- Cu$_{2}$PdRhSc$_{4}$ (R-3m, No. 166): r2SCAN plasma frequency 5.08 eV, r.m.s. Fermi speed 5.34 ×10⁵ m/s, ρ$_{0}$ × λ 10.6 ×10⁻¹⁶ Ω m², min. plasma freq. 5.01 eV, ħω_p (max) 5.11 eV, resistivity–mean free path product along the best axis 10.5 ×10⁻¹⁶ Ω m²